First-principles data

Task: estimate the M05 result for RbK2LaCl6 (R3, No. 146).
Answer: calculated smallest direct gap 7.271 eV